HfPt3Pd4 [Immm], (010) surface, 9.9 Å film by r2SCAN+SOC (remark: doubtful: it includes the strain energy of another functional's geometry) → surface formation energy 2.04 J/m2
TlKCl2(11-20) slab [R3m], thickness t = 10.8 Å by r2SCAN+SOC (remark: doubtful: it includes the strain energy of another functional's geometry) → surface formation energy 0.19 J/m2
CuPt2Hf(100) slab [I4/mmm], thickness t = 5.9 Å by PBEsol → surface formation energy 2.52 J/m2
RuRh4Al5 [P4/mmm], (101) surface, 5.8 Å film by r2SCAN+SOC (remark: doubtful: it includes the strain energy of another functional's geometry) → surface formation energy 2.83 J/m2